Computed values

formula	case	functional	remark	O-N bond length [Å]	highest harmonic wavenumber of the defect's atoms, with the host held [cm-1]	Bader charge of that O [e]	Bader charge of that N [e]
N occupying the oxygen site in underdense a-InGaZnO4 (ρ = 4.75 g cm⁻³)	charge +1, as N bonded to an O, with O bonded to Ga at 1.91 Å, In at 2.33 Å, and N bonded to Ga at 1.96 Å, In at 2.22 Å, In at 2.31 Å	r²SCAN	a learned potential made the glass	1.509	815	-0.92	-0.87